Simulation summary

Crystal; System; Method; Remark; Lower limit of the common logarithm of the Ru(0001)-to-SiOCH uptake-rate ratio at 150 °C; Lower limit of the common logarithm of the Ru(0001)-to-SiOCH uptake-rate ratio at 250 °C; Lower limit of the common logarithm of the Ru(0001)-to-SiOCH uptake-rate ratio at 350 °C; log10(uptake rate on Ru(0001) / uptake rate on SiOCH) at 150 °C, upper limit; log10(uptake rate on Ru(0001) / uptake rate on SiOCH) at 250 °C, upper limit; log10(uptake rate on Ru(0001) / uptake rate on SiOCH) at 350 °C, upper limit
bare Ru(0001) vs. methylated a-SiO2 as a SiOCH model (2.8 nm⁻² Si-CH3, 1.4 nm⁻² OH); "initial uptake of (1-ethyl-1,4-cyclohexadiene)(ethylbenzene)ruthenium after the inhibitor trimethoxy(propyl)silane (100 Pa; a full layer wherever it stays), precursor at 10 Pa"; transition-state theory on optB88-vdW//r2SCAN+rVV10 (no better than guessing on published processes); "r2SCAN+rVV10 missed its lab check on sticking probabilities; first steps on ideal surfaces, not a film's selectivity; one patch of a glass that a learned potential made; the limits are for a further step that takes 1 s or no time; the slab may have a lower form; this approach missed its lab check on selectivity; uptake on Ru(0001) is rough; uptake on SiOCH may be too low"; -18.2; -14.2; -11.5; -16.2; -10.0; -6.7